{"compound": "CaSnO3", "space_group": "R-3", "method": "r2SCAN meta-GGA", "crystal density [g/cm^3]": 5.14, "cohesive energy [eV per atom]": 5.26, "lab value": "CaSnO3 (perovskite type, Pnma): density = 5.572 g/cm³ (X-ray cell volume)"}
{"compound": "dolomite-type B₂BaO₆Sn", "method": "r2SCAN+rVV10", "crystal density [g/cm^3]": 4.86, "energy relative to the most stable decomposition products [meV/atom]": -5, "cohesive energy [eV per atom]": 6.20}